Simulation summary

Crystal & Space group & Case & Theory & Optical dielectric constant (AMSET input) \\
\hline
AgCd2AlSe4 & I-42m & - & perturbation theory (r2SCAN) & 6.3 \\
K2ThS3 & C2/m & - & perturbation theory (r2SCAN) & 4.1 \\
Cu2BeSiS4 & I-42m & - & perturbation theory (r2SCAN) & 6.6 \\
Ag$_2$MgGeO$_4$ & #7 & temperature: 600, bands: hse06, carriers: electrons, doping: 19 & perturbation theory (r2SCAN) & 4.1 \\
ScInTe3 & Cmc21 & - & perturbation theory (r2SCAN) & 9.7 \\
MoTeS & #164 & - & perturbation theory (r2SCAN) & 14.2 \\
zinc-blende InP & - & - & perturbation theory (r2SCAN) & 9.7 \\
Ag$_2$SiTe$_2$Se & #36 & temperature: 300, bands: hse06, carriers: holes, doping: 19 & perturbation theory (r2SCAN) & 9.7 \\
AgCuIn$_{10}$S$_{16}$ & #115 & - & perturbation theory (r2SCAN) & 7.3 \\
GaAl$_2$N$_3$ & #8 & - & perturbation theory (r2SCAN) & 4.6 \\
Mg2SeS & Pna21 & temperature: 600, bands: hse06, carriers: electrons, doping: 19 & perturbation theory (r2SCAN) & 4.0 \\
ZnIn$_2$S$_4$ & #160 & - & perturbation theory (r2SCAN) & 6.9 \\